Simulation summary

Mn$_{2}$Ni$_{3}$As (manganese nickel arsenide) (No. 166)
functional: r2SCAN
remark: metallic, and in good metals electrons carry most of the heat
ratio of bulk to shear moduli (K/G): 1.91
longitudinal wave speed c$_{L}$: 5.83 km s⁻¹
transverse sound velocity: 3.24 km s⁻¹
average sound velocity: 3.61 km s⁻¹
Debye temp.: 461 K
minimum phonon thermal conductivity: 1.3 W/(m K)

AgBiTeO$_{6}$ (No. 163)
functional: r2SCAN
ratio of bulk to shear moduli (K/G): 4.06
longitudinal wave speed c$_{L}$: 3.87 km s⁻¹
transverse sound velocity: 1.67 km s⁻¹
average sound velocity: 1.88 km s⁻¹
Debye temp.: 231 K
minimum phonon thermal conductivity: 0.68 W/(m K)

Gd$_{3}$NbO$_{7}$ (gadolinium niobium oxide) (No. 63)
functional: r2SCAN
ratio of bulk to shear moduli (K/G): 1.71
longitudinal wave speed c$_{L}$: 5.86 km s⁻¹
transverse sound velocity: 3.36 km s⁻¹
average sound velocity: 3.73 km s⁻¹
Debye temp.: 467 K
minimum phonon thermal conductivity: 1.2 W/(m K)

Fe3CoB4 (Pm)
functional: r2SCAN
remark: metallic, and in good metals electrons carry most of the heat
ratio of bulk to shear moduli (K/G): 1.49
longitudinal wave speed c$_{L}$: 8.01 km s⁻¹
transverse sound velocity: 4.76 km s⁻¹
average sound velocity: 5.27 km s⁻¹
Debye temp.: 786 K
minimum phonon thermal conductivity: 2.4 W/(m K)

Tl2MgGeSe4 (I-42m)
functional: r²SCAN+rVV10
ratio of bulk to shear moduli (K/G): 2.15
longitudinal wave speed c$_{L}$: 2.86 km s⁻¹
transverse sound velocity: 1.53 km s⁻¹
average sound velocity: 1.71 km s⁻¹
Debye temp.: 171 K
minimum phonon thermal conductivity: 0.37 W/(m K)

erbium oxyselenide (No. 164)
functional: r2SCAN
ratio of bulk to shear moduli (K/G): 1.74
longitudinal wave speed c$_{L}$: 5.02 km s⁻¹
transverse sound velocity: 2.86 km s⁻¹
average sound velocity: 3.18 km s⁻¹
Debye temp.: 371 K
minimum phonon thermal conductivity: 0.92 W/(m K)

PrMn$_{4}$Al$_{8}$ intermetallic (No. 139)
functional: r2SCAN
remark: metallic, and in good metals electrons carry most of the heat
ratio of bulk to shear moduli (K/G): 1.20
longitudinal wave speed c$_{L}$: 6.47 km s⁻¹
transverse sound velocity: 4.06 km s⁻¹
average sound velocity: 4.47 km s⁻¹
Debye temp.: 529 K
minimum phonon thermal conductivity: 1.3 W/(m K)

alpha-Pb3V2O8 (C2)
functional: r2SCAN
ratio of bulk to shear moduli (K/G): 1.71
longitudinal wave speed c$_{L}$: 3.08 km s⁻¹
transverse sound velocity: 1.76 km s⁻¹
average sound velocity: 1.96 km s⁻¹
Debye temp.: 235 K
minimum phonon thermal conductivity: 0.60 W/(m K)

Ba$_{2}$Pd$_{6}$AgB (barium palladium silver boride) (No. 166)
functional: r2SCAN
remark: metallic, and in good metals electrons carry most of the heat
ratio of bulk to shear moduli (K/G): 2.82
longitudinal wave speed c$_{L}$: 3.78 km s⁻¹
transverse sound velocity: 1.85 km s⁻¹
average sound velocity: 2.08 km s⁻¹
Debye temp.: 228 K
minimum phonon thermal conductivity: 0.56 W/(m K)

MnTeS$_{2}$ (No. 10)
functional: r²SCAN+rVV10
remark: metallic, and in good metals electrons carry most of the heat
ratio of bulk to shear moduli (K/G): 1.62
longitudinal wave speed c$_{L}$: 3.27 km s⁻¹
transverse sound velocity: 1.90 km s⁻¹
average sound velocity: 2.11 km s⁻¹
Debye temp.: 220 K
minimum phonon thermal conductivity: 0.48 W/(m K)

Ba$_{8}$Rh$_{3}$Au intermetallic (No. 166)
functional: r²SCAN+rVV10
remark: metallic, and in good metals electrons carry most of the heat
ratio of bulk to shear moduli (K/G): 2.09
longitudinal wave speed c$_{L}$: 2.02 km s⁻¹
transverse sound velocity: 1.09 km s⁻¹
average sound velocity: 1.22 km s⁻¹
Debye temp.: 104 K
minimum phonon thermal conductivity: 0.19 W/(m K)

La2Ru2Sn2C (C2/m)
functional: r2SCAN
remark: metallic, and in good metals electrons carry most of the heat
ratio of bulk to shear moduli (K/G): 2.13
longitudinal wave speed c$_{L}$: 4.30 km s⁻¹
transverse sound velocity: 2.31 km s⁻¹
average sound velocity: 2.58 km s⁻¹
Debye temp.: 273 K
minimum phonon thermal conductivity: 0.63 W/(m K)

BaSrPdAu intermetallic (No. 38)
functional: r2SCAN
remark: metallic, and in good metals electrons carry most of the heat
ratio of bulk to shear moduli (K/G): 2.12
longitudinal wave speed c$_{L}$: 2.92 km s⁻¹
transverse sound velocity: 1.57 km s⁻¹
average sound velocity: 1.76 km s⁻¹
Debye temp.: 168 K
minimum phonon thermal conductivity: 0.35 W/(m K)

SiAsSe (No. 52)
functional: r²SCAN+rVV10
ratio of bulk to shear moduli (K/G): 1.53
longitudinal wave speed c$_{L}$: 3.68 km s⁻¹
transverse sound velocity: 2.18 km s⁻¹
average sound velocity: 2.41 km s⁻¹
Debye temp.: 247 K
minimum phonon thermal conductivity: 0.53 W/(m K)

Nb$_{2}$F$_{13}$ (niobium fluoride) (No. 2)
functional: r²SCAN+rVV10
ratio of bulk to shear moduli (K/G): 1.77
longitudinal wave speed c$_{L}$: 2.55 km s⁻¹
transverse sound velocity: 1.45 km s⁻¹
average sound velocity: 1.61 km s⁻¹
Debye temp.: 201 K
minimum phonon thermal conductivity: 0.54 W/(m K)

Fe2HfSnO6 (P1)
functional: r²SCAN+U
ratio of bulk to shear moduli (K/G): 2.41
longitudinal wave speed c$_{L}$: 6.36 km s⁻¹
transverse sound velocity: 3.29 km s⁻¹
average sound velocity: 3.68 km s⁻¹
Debye temp.: 483 K
minimum phonon thermal conductivity: 1.4 W/(m K)

LaY$_{2}$Ni$_{6}$ intermetallic (No. 191)
functional: r2SCAN
remark: metallic, and in good metals electrons carry most of the heat
ratio of bulk to shear moduli (K/G): 2.92
longitudinal wave speed c$_{L}$: 4.67 km s⁻¹
transverse sound velocity: 2.26 km s⁻¹
average sound velocity: 2.54 km s⁻¹
Debye temp.: 290 K
minimum phonon thermal conductivity: 0.75 W/(m K)

CuMnGeS$_{4}$ (No. 74)
functional: r2SCAN
remark: metallic, and in good metals electrons carry most of the heat
ratio of bulk to shear moduli (K/G): 2.32
longitudinal wave speed c$_{L}$: 5.46 km s⁻¹
transverse sound velocity: 2.86 km s⁻¹
average sound velocity: 3.20 km s⁻¹
Debye temp.: 365 K
minimum phonon thermal conductivity: 0.92 W/(m K)

SrBeAsH (P3m1)
functional: r2SCAN
ratio of bulk to shear moduli (K/G): 1.22
longitudinal wave speed c$_{L}$: 5.47 km s⁻¹
transverse sound velocity: 3.43 km s⁻¹
average sound velocity: 3.78 km s⁻¹
Debye temp.: 443 K
minimum phonon thermal conductivity: 1.1 W/(m K)

Sr$_{2}$Au$_{4}$Ga$_{3}$Al intermetallic (No. 115)
functional: r2SCAN
remark: metallic, and in good metals electrons carry most of the heat
ratio of bulk to shear moduli (K/G): 2.89
longitudinal wave speed c$_{L}$: 3.52 km s⁻¹
transverse sound velocity: 1.71 km s⁻¹
average sound velocity: 1.92 km s⁻¹
Debye temp.: 206 K
minimum phonon thermal conductivity: 0.50 W/(m K)

Ag$_{2}$SnTe$_{3}$ (silver tin telluride) (No. 44)
functional: r²SCAN+rVV10
remark: metallic, and in good metals electrons carry most of the heat
ratio of bulk to shear moduli (K/G): 3.79
longitudinal wave speed c$_{L}$: 3.12 km s⁻¹
transverse sound velocity: 1.38 km s⁻¹
average sound velocity: 1.56 km s⁻¹
Debye temp.: 144 K
minimum phonon thermal conductivity: 0.32 W/(m K)

Ca$_{2}$RhPdSn$_{4}$ intermetallic (No. 38)
functional: r2SCAN
remark: metallic, and in good metals electrons carry most of the heat
ratio of bulk to shear moduli (K/G): 2.14
longitudinal wave speed c$_{L}$: 4.01 km s⁻¹
transverse sound velocity: 2.15 km s⁻¹
average sound velocity: 2.40 km s⁻¹
Debye temp.: 253 K
minimum phonon thermal conductivity: 0.58 W/(m K)

NiIr$_{2}$ intermetallic (No. 12)
functional: r2SCAN
remark: metallic, and in good metals electrons carry most of the heat
ratio of bulk to shear moduli (K/G): 2.44
longitudinal wave speed c$_{L}$: 5.04 km s⁻¹
transverse sound velocity: 2.60 km s⁻¹
average sound velocity: 2.91 km s⁻¹
Debye temp.: 366 K
minimum phonon thermal conductivity: 1.0 W/(m K)

Sr$_{3}$CaGe$_{2}$ (strontium calcium germanide) (No. 72)
functional: r2SCAN
ratio of bulk to shear moduli (K/G): 1.66
longitudinal wave speed c$_{L}$: 3.51 km s⁻¹
transverse sound velocity: 2.03 km s⁻¹
average sound velocity: 2.25 km s⁻¹
Debye temp.: 207 K
minimum phonon thermal conductivity: 0.40 W/(m K)